Calculated properties

## rhombohedral In3Ga2As2P3 (space group #160)
DFT (r2SCAN) results
volume: 25 Å^3/atom